Computed values

| Formula | Space group | Functional | Remark | Result |
|---|---|---|---|---|
| HfSn$_3$S$_6$Se$_2$ | P3m1, trigonal | HSE | doubtful: it includes the strain energy of another functional's geometry | enthalpy of formation -0.72 eV atom⁻¹ |
| Pd4Cu5 | I4/mmm | MACE-MPA-0 (machine-learned potential) | - | wavenumber of the lowest-lying optical phonon at the Brillouin zone centre (negative if imaginary) 93.53 1/cm |
| TiPd2In | P4/mmm | GGA-PBEsol | - | elastic tensor component C$_{13}$ 121.8 GPa; elastic tensor component C$_{33}$ 174.7 GPa; elastic tensor component C$_{44}$ 53.73 GPa; ν$_H$ 0.385 |
| Ti$_4$Mg$_3$ | I4/mmm, tetragonal | EAM (force field) | without LO-TO splitting | highest phonon wavenumber at q = 0 (without LO–TO splitting) 290 1/cm |